Calculations on the recoil ejection of TiH from the surface of H-modified TiN(100) (8.4 H nm⁻² added to the bare surface) (single trajectory, 8.8 eV kick to the whole TiH group along the outward normal (4 Ti-N and 1 Ti-H surface bonds, Ti 2.78 Å below the topmost atom), 0.71 nm² surface cell at 0 K) with r2SCAN molecular dynamics yield a kinetic energy of TiH along the surface normal at t = 8.8 fs of 7.91 eV, a kinetic energy of TiH along the surface normal at t = 19.1 fs of 6.14 eV, a kinetic energy of TiH along the surface normal at t = 29.49 fs of 4.40 eV, a kinetic energy of TiH along the surface normal at t = 42.99 fs of 2.70 eV, a kinetic energy of TiH along the surface normal at t = 60.99 fs of 1.62 eV and a kinetic energy of TiH along the surface normal at t = 81.99 fs of 1.08 eV.